DFT results

We ran DFT-r2SCAN on an Ag3 La1 Sb2(10-10) slab (P-3m1) (4.0 Å thick layer) and found that its work function is 3.89 eV.
When an Al2 Rh1(10-10) slab (P-62m) (6.1 Å thick layer) is calculated with optB88-vdW, the work function is 4.78 eV.
When an Ag1 Cu1 Ni1 Sn1(010) slab (P21/m) (4.3 Å thick layer) is calculated with DFT (LDA), the work function is 4.54 eV.
When an Ag4 Al1 Sc5(110) slab (P4/mmm) (4.8 Å thick layer) is calculated with DFT (LDA), the work function is 3.88 eV.